{"compound": "Ca3Tl4Al2", "space_group": "No. 12", "method": "DFT (r2SCAN)", "a [Å]": 11.56, "unit-cell parameter b [Å]": 4.852, "c lattice constant [Å]": 9.302, "mass density [g/cc]": 6.939, "mean nearest-neighbour distance [Å]": 2.925, "β angle of the conventional unit cell [°]": 114.6}
{"compound": "zinc-blende InSb", "method": "DFT (PBEsol)", "a [Å]": 6.524, "expt.": "a = 6.479 Å (sphalerite, 298 K)"}
{"compound": "ordered Cs0.5Rb0.5Na2As0.5P0.5", "space_group": "No. 5", "method": "rMS-RPBEl", "effective mass of electrons [m₀]": 0.16}
{"compound": "CuSO4", "space_group": "No. 112", "system": "(101) facet, thickness t = 11.8 Å", "method": "HSEsol", "largest local magnetic moment (spin contribution) [Bohr magnetons]": 0.802}
{"compound": "Be3ZnO4", "space_group": "No. 121", "system": "(100) facet, thickness t = 4.0 Å", "method": "HISS", "remark": "doubtful: the cells may differ in a second way, such as a distortion that only some of them made, so their differences needn't come from the stated change", "computed electronic band gap [eV]": 2.8}
{"compound": "Sc3CuZn3Si2", "space_group": "No. 157", "system": "Ga-for-Si substitution (Ga_Si), 1 in every 6 substituted", "method": "DFT (r2SCAN)", "substitution energy [eV]": 0.3}
{"compound": "Fe6Pt5Ni", "space_group": "No. 71", "system": "(001) facet, thickness t = 11.2 Å", "method": "PBEsol+DMFT", "largest lasting magnetic moment of any d shell in the paramagnetic regime [Bohr magnetons]": 2.888, "largest instantaneous d-shell moment m_inst [Bohr magnetons]": 3.011}
{"compound": "SrVZnF6", "space_group": "No. 149", "method": "HISS", "magnetic moment per atom [μB per atom]": 0.3}
{"compound": "InAl2BP4", "space_group": "Amm2", "method": "hybrid DFT (HSE06)", "incompressibility [GPa]": 90}
{"compound": "2H-TaS2", "space_group": "P63/mmc", "system": "sheet, 1 layer", "method": "DFT (r2SCAN)", "remark": "doubtful: the average over energy may be far from the value at the Fermi level itself, and can even change the other way", "DOS within ~0.2 eV of EF [states/eV per atom]": 0.759}
{"compound": "TaW3S7Te", "space_group": "No. 156", "system": "Br-for-S substitution (Br_S) (site 4 of 7), 1 in every 28 substituted", "method": "rev-vdW-DF2", "DOS within ~0.4 eV of EF [states/eV per atom]": 0.311}
{"compound": "Sb2SnSe5", "space_group": "No. 1", "system": "neutral Sb-site vacancy (V_Sb) (site 1 of 2), supercell size: 32 atoms", "method": "r2SCAN+D3(BJ)", "total spin magnetic moment of the cell [Bohr magnetons]": 1, "largest local magnetic moment (spin contribution) [Bohr magnetons]": 0.346}
{"compound": "ordered GeTe0.75Se0.25", "space_group": "No. 221", "method": "r2SCAN+rVV10", "volume [A^3/atom]": 25}
{"compound": "LaYBi2", "space_group": "No. 166", "system": "(11-20) facet, thickness t = 11.3 Å", "method": "r2SCAN+SOC", "work function Φ [eV]": 3.5}
{"compound": "Ca2ZnGa3Al4", "space_group": "No. 115", "system": "neutral Ga-site vacancy (V_Ga) (4-fold site), supercell size: 30 atoms", "method": "DFT (r2SCAN)", "mean outward displacement of first-shell atoms from the defect site [Å]": -0.586, "maximum host-atom displacement [Å]": 0.592}
{"compound": "Mg2Pt", "space_group": "No. 140", "method": "r2SCAN+SOC", "volume [A^3/atom]": 19}